First-principles data

r²SCAN-D4/SMD//B3LYP-D4 run on aqueous-phase reaction of HF with Si(OH)2F-SiH3 (Si cluster model) that breaks the Si-Si bond, associative alternative to the lowest reaction path identified, at 1 M etchant with 3 more explicit waters (remark: this method missed its lab check) finished: ΔG‡(25 °C, largest rise from reactants or any earlier minimum) = 79.5 kJ mol⁻¹
r²SCAN-D4/SMD//B3LYP-D4 run on the aqueous cleavage of the Si-N bond of Si(OH)3-NHSiF3 (a cluster model of silicon nitride) by HF2⁻, 3 further explicit waters, etchant at 1 mol/L, associative path (remark: this method missed its lab check; a lower path may exist; ωB97M-V's Si-N barriers are far below those from measured etch rates) finished: ΔG‡(25 °C, largest rise from reactants or any earlier minimum) = 72.4 kJ mol⁻¹, common logarithm of the transition-state theory (TST) rate per bond per second in 1 molar etchant at 25 °C = 0.1